Calculated properties

Compound; Symmetry; Method; Result; lab value
C18H22N4O8; P-1; r2SCAN+rVV10; "electron effective mass along the a axis 1.6 m_0; electron effective mass along an axis tilted 19 degrees from [01−1] 42 m_0"; -
YAlSe3; Pm; r2SCAN+rVV10; "44 component of the elastic stiffness tensor in Voigt notation 20.0 GPa; 55 component of the elastic stiffness tensor in Voigt notation 12.9 GPa; 66 component of the elastic stiffness tensor in Voigt notation 13.0 GPa; 15 component of the elastic stiffness tensor in Voigt notation -0.1 GPa; 25 component of the elastic stiffness tensor in Voigt notation 0.3 GPa; 35 component of the elastic stiffness tensor in Voigt notation -0.8 GPa"; -
BaDy2MnO5; #62; r2SCAN+U; "2p orbital population per O atom (occupied states) 5.1; centre of gravity of the occupied O 2p states with respect to the top of the valence band -3.56 eV"; -
D019 Sc3In; -; r²SCAN; "shear modulus 42.7 GPa; modulus of elasticity in tension 106 GPa; ν 0.24; density 4.48 g/cm³; bulk modulus (K) 67.5 GPa; AU 0.08"; density = 4.38 g/cm³ (hexagonal)
LaCuO3; #167; r²SCAN; "shear modulus 67.9 GPa; modulus of elasticity in tension 180 GPa; ν 0.33; density 7.24 g/cm³; bulk modulus (K) 176 GPa; AU 0.49"; -
groutite (manganese(III) oxide hydroxide); -; r2SCAN+U; "NN O–H separation 1.01 angstrom; NN Mn–O separation 1.90 angstrom"; -
Ti4Fe3Co2; #164; r²SCAN; heat of formation -0.26 eV per atom; -
Ba3CaLa2Cu6O13; #8; r2SCAN+U; "mean Bader charge on barium atoms 1.55 e; mean Bader charge on calcium atoms 1.59 e; mean Bader charge on lanthanum atoms 2.12 e; mean Bader charge on copper atoms 1.02 e; mean Bader charge on oxygen atoms -1.28 e"; -